Simulation summary

LAK on r²SCAN geometries gives an In atom (bonded to 6 O; 2.79 Å from the defect) at interstitial H (charge -1; as a hydroxyl; nearest metals Ga at 2.4 Å, Zn at 2.6 Å, In at 2.8 Å, In at 2.9 Å and Ga at 3.2 Å) in amorphous In-Ga-Zn oxide (In:Ga:Zn = 1:4:1) (remark: such values missed their lab check, which had only other elements; a learned potential made the glass; metals trap two of the electrons, and in HSE06 such forms are almost never as stable as charge +1; the sign means little, as η is near 1) a ¹¹⁵In quadrupole coupling C_Q (eQV_zz/h) of 126 MHz.
LAK on r²SCAN geometries gives a Ga atom (bonded to 4 O; 3.80 Å from the defect) at interstitial H (charge -1; as a hydroxyl; nearest metals Ga at 2.5 Å, In at 2.6 Å, Zn at 2.8 Å, In at 3.0 Å and In at 3.1 Å) in low-density non-crystalline InGaZnO4 (mass density 5.24 g/cm³) (remark: such values missed their lab check; a learned potential made the glass; metals trap two of the electrons, and in HSE06 such forms are almost never as stable as charge +1) a C_Q(⁷¹Ga) of 14.2 MHz.
HSE06-D3(BJ)//r²SCAN+rVV10 gives the reaction O-H* + Mo(PhEt)2 → O-Mo(PhEt)(PhEt·H)* (Mo(PhEt)2 = bis(ethylbenzene)molybdenum) at a full inhibitor layer of acetic acid (bound by AcOH + OH* → C2H3O2* + H2O; 5.4 per nm²) on amorphous Al2O3 with 7.2×10¹⁴ OH/cm² (surface cell area 1.11 nm²) (remark: not checked against measurements; a spectator ligand has slipped on or left its metal; one patch of a glass that a learned potential made; the reference layer relaxed to a lower form; the slab has a lower form) a reaction energy before product desorption, relative to the separated reactants of 2.69 eV.
rev-vdW-DF2 predicts that cyclo-CH2CH2CH2CHCH adsorbed on Ni(111) has a ΔZPVE on adsorption of -0.04 eV, a net atoms-in-molecules (AIM) charge of the adsorbate of -0.16 e, a ΔΦ_ads at an area of 0.85 nm² per adsorbate of -1.07 eV and a highest unscaled harmonic adsorbate frequency ω_max of 2998 cm-1.
hybrid DFT (HSE06) predicts that P42/nmc Hf0.5Zr0.5O2 containing 6.25 cation% Al, 6.25 cation% Ga and compensating vacancies on 3.12% of O sites (σ = 0, single SQS configuration, Hf14Zr14Al2Ga2O62) (remark: not checked against measurements; the tetragonal cell is distorted, and is tetragonal only on average) has a tr(ε_∞)/3 of 4.34.
ωB97X-D3(BJ) gives gaseous NbO⁻ (triplet, anion of: niobium monoxide) a ZPVE of 0.062 eV and a harmonic frequency of 996 cm-1.
r²SCAN+rVV10 gives the reaction O-H* + MoCl5 → O-MoCl4* + HCl on β-Si3N4(0001) with 6.0 OH and 6.0 NH per nm² (1.50 nm² cell) (remark: not checked against measurements; the slab has a lower form) an energy of the separated products relative to the separated reactants of -0.41 eV.
rev-vdW-DF2 gives RuO3(OH) adsorbed on Al-terminated RuAl(100) a net atoms-in-molecules (AIM) charge of the adsorbate of -3.20 e, a ΔΦ_ads at an area of 1.07 nm² per adsorbate of 1.33 eV and a highest unscaled harmonic adsorbate frequency ω_max of 3666 cm-1.
transition-state theory with Eckart tunneling on ωB97M-V//ωB97X-D3(BJ) predicts that gas-phase abstraction from Ni(dmap)2 by atomic H to form Ni(CH3N(CH3)CHCH(CH3)O)(dmap) and H2 (dmap: 1-dimethylamino-2-propoxide) (remark: not checked against measurements; spin-contaminated) has a log₁₀ reaction probability per collision (100 °C, high-pressure limit) of -5.8, a log₁₀ reaction probability per collision (200 °C, high-pressure limit) of -5.0, a log₁₀ reaction probability per collision (300 °C, high-pressure limit) of -4.5 and a log₁₀ reaction probability per collision (400 °C, high-pressure limit) of -4.1.
PBE0-D3(BJ)//ωB97X-D3(BJ) gives the gas-phase electron-impact dissociative ionization e + SiOClBr → SiOBr⁺ + Cl + 2e (remark: not checked against measurements) a thermodynamic threshold energy at 0 K of 13.37 eV.
DFT (r2SCAN) predicts that an unsupported 1.42-nm-thick nanosheet with (100) faces, made of Mo (Im-3m) (thickness of 9 atomic planes) (remark: not checked against measurements) has an energy per atom relative to the bulk crystal at 0 K of 0.488 eV atom⁻¹ and an energy relative to bulk, normalised to the nominal surface area (T = 0 K) of 3.54 J/m².
DFT (r2SCAN) predicts that an O atom (bonded to 1 In, 1 Ga and 1 Zn; 2.93 Å from the defect) at an O vacancy holding one H (charge +1; as H on metal; the missing O was bonded to 2 In, 1 Ga and 1 Zn; nearest metals In at 2.1 Å, In at 2.3 Å, Ga at 2.3 Å, Zn at 3.0 Å and Zn at 3.4 Å) in amorphous In-Ga-Zn oxide (In:Ga:Zn = 2:1:3) (remark: such values missed their lab check; a learned potential made the glass) has a ¹⁷O C_Q of -2.25 MHz and a η (EFG) of 0.47.